Computed values

When the Cl$_{Te}$ defect in FrKAg$_{2}$Te$_{2}$ (P$\bar{3}$m1) (on 1 of 8 sublattice sites) is calculated with hybrid DFT (HSE06) (remark: doubtful: it includes the strain energy of another functional's geometry), the ΔE$_{sub}$ is 0.75 eV.
When the Tl$_{In}$ defect in MgIn$_{2}$Ga$_{2}$ (P4/mbm) (on 1 of 12 sublattice sites) is calculated with hybrid DFT (HSE06), the mean density of states in a window of roughly ±0.4 eV centred on E$_{F}$ is 0.390 states/eV per atom.
When the neutral Mo$_{Hf}$ defect (8-fold site) in Hf$_{5}$Mo$_{5}$Ge$_{6}$ (P321) (32-site supercell, all Δμ = 0 relative to the elemental phases) is calculated with r²SCAN+SOC, the energy of formation is 1.05 eV.
When Ti$_{3}$W$_{4}$ (Fmm2) is calculated with HISS, the mean density of states in a window of roughly ±0.2 eV centred on E$_{F}$ is 0.770 states/eV per atom.
When Pt$_{3}$Cu$_{2}$In (Cmmm) is calculated with DFT (PBEsol) (remark: without LO-TO splitting), the top zone-centre optical mode is 227 cm⁻¹.
We ran DFT (r2SCAN) on the In$_{Ga}$ defect (site 2 of 5) in Ga$_{5}$AlAsSb$_{5}$ (P3m1) (on 1 of 15 sublattice sites) and found that its ΔE$_{sub}$ is 0.13 eV.
When Cs$_{2}$N$_{3}$Br (P4/mbm) is calculated with DFT (PBEsol), the electron effective mass is 0.69 mₑ.
When Al$_{2}$SiO$_{5}$ (Pnnm) is calculated with MS2 (remark: doubtful: it includes the strain energy of another functional's geometry), the formation enthalpy is -3.14 eV per atom. In the lab, Al2SiO5 (Pnnm) shows a formation enthalpy of -2587.5 kJ/mol, or -3.3522 eV/atom (andalusite, 298.15 K).